| compound | space group | system | method | surface energy [J/m2] | measured |
|---|---|---|---|---|---|
| (001) intermetallic SrMg9Ga3 surface | #12 | top layer half a layer of MgGa, then 2 Mg | DFT-r2SCAN | 0.80 | - |
| bismuth niobium oxide BiNbO4 | #15 | (111) surface plane, top layer O, then O and BiO2 | DFT-r2SCAN | 0.57 | - |
| MgFe2O4 | Cmcm | (130) surface, ending in O over Mg | r²SCAN+U | 1.11 | - |
| (001) L-SbOF surface | - | top layer Sb, then O | r²SCAN+rVV10 | 0.26 | - |
| InNbO4 | P2/c | (010) surface, ending in 2 O over In | DFT-r2SCAN | 0.90 | - |
| nickel palladium silicide NiPdSi2 | #11 | (10-1) surface plane, top layer NiPd, then Si | DFT-r2SCAN | 1.63 | - |
| (001) intermetallic ZrPtZn5 surface | #123 | top layer half a layer of Pt, then 2 Zn | DFT-r2SCAN | 1.37 | - |
| thorianite (ThO2) | - | (110) surface plane, top layer ThO2, then ThO2 | DFT-r2SCAN | 1.39 | - |
| potassium palladium phosphide K2PdP2 | #63 | (110) surface plane, top layer K, then P | r²SCAN+rVV10 | 0.38 | - |
| (101) Ge5AsTe4 surface | #139 | top layer half a layer of Ge, then Te, Ge, Te, Ge and As | r²SCAN+rVV10 | 0.38 | - |
| lanthanum copper molybdenum oxide La4Cu3MoO12 | #11 | (100) surface plane, top layer O, then Cu, MoO4 and 2 O | DFT-r2SCAN | 0.73 | - |
| barium aluminum phosphide Ba3Al3P5 | #167 | (0001) surface plane, top layer 3 Ba, then 3 P | r²SCAN+rVV10 | 0.83 | - |
| Sc5As4Se | Immm | (011) surface, ending in half a plane of Se over Sc | DFT-r2SCAN | 0.93 | - |
| cadmium oxide CdO | #216 | (110) surface plane, top layer CdO, then CdO | DFT-r2SCAN | 0.91 | CdO (Fm-3m): mean surface energy = 0.5 J/m² (rough surface enthalpy from heat of dissolution of powder, heat of solution calorimetry) |
| Ba2Sc2O5 | Pbam | (110) surface, ending in O over BaSc | DFT-r2SCAN | 0.83 | - |
| (001) CH5B9Br5Cs surface | #129 | top layer half a layer of Cs, then Br | r²SCAN+rVV10 | 0.24 | - |
| (110) CrB-type YGe surface | #63 | top layer Y, then Ge | DFT-r2SCAN | 1.63 | - |
| (110) Al2TeS2 surface | #109 | top layer S, then Al | r²SCAN+rVV10 | 0.69 | - |
| magnesium iron iridium boride Mg2FeIr5B2 | #127 | (110) surface plane, top layer half a layer of Fe, then MgIr2 | DFT-r2SCAN | 2.24 | - |
| barium strontium antimonide Ba2Sr3Sb4 | #14 | (010) surface plane, top layer Ba, then Sr | r²SCAN+rVV10 | 0.63 | - |
| (010) CrSb(PO4)2 surface | #11 | top layer 2 O, then CrSbP2O4 | r²SCAN+U | 0.52 | - |
| (11-1) AgSCN surface | #15 | top layer S, then AgC | DFT-r2SCAN | 0.10 | - |
| hafnium aluminum silicide Hf4AlSi4 | #12 | (11-2) surface plane, top layer half a layer of Al, then Si | DFT-r2SCAN | 1.54 | - |
| LaGeS3 | P21/c | (001) surface, ending in S over GeS | DFT-r2SCAN | 0.51 | - |
| (103) intermetallic V2Pd3 surface | #139 | top layer Pd, then V, Pd and V | DFT-r2SCAN | 1.92 | - |
| (11-20) intermetallic Ti2Co3Ga surface | #164 | top layer Ti2Co3Ga, then Ti2Co3Ga | DFT-r2SCAN | 2.37 | - |
| Zn3GeF8 | Cm | (010) surface, ending in Zn3GeF8 over Zn3GeF8 | DFT-r2SCAN | 0.22 | - |
| LiSr2Al(CN2)4 | C2/c | (11-1) surface, ending in LiAl over 3 N | DFT-r2SCAN | 0.53 | - |
| zirconium aluminum antimonide Zr5AlSb3 | #193 | (10-11) surface plane, top layer half a layer of Al, then Zr | DFT-r2SCAN | 1.53 | - |
| (10-1) BiAs3S6 surface | #11 | top layer As, then S | r²SCAN+rVV10 | 0.23 | - |
| silver platinum fluoride AgPtF6 | #2 | (10-1) surface plane, top layer half a layer of F, then F | DFT-r2SCAN | 0.25 | - |
| (110) Ni(O2)2F2 surface | #29 | top layer O, then O and O | r²SCAN+rVV10 | 0.09 | - |